| Compound | Symmetry | Case | Method | Remark | Surface energy [J/m²] | observed |
|---|---|---|---|---|---|---|
| CoNi(10-10) surface | R-3m | 4.2 Å thick film | DFT (PBEsol) | - | 2.76 | - |
| zinc-blende gallium nitride(110) surface | - | 11.3 Å thick film | DFT-LDA | doubtful: it includes the strain energy of another functional's geometry | 2.12 | - |
| bcc iron(110) surface | Im-3m | 8.0 Å thick film | PET-OMat-S (machine-learned potential) | - | 2.58 | Fe (Im-3m): mean surface energy = 1.95 J/m² |
| ordered Mg$_{0.5}$Zn$_{0.5}$O(001) surface | I4$_1$/amd | 6.5 Å thick film | SevenNet-0 (machine-learned potential) | - | 0.71 | - |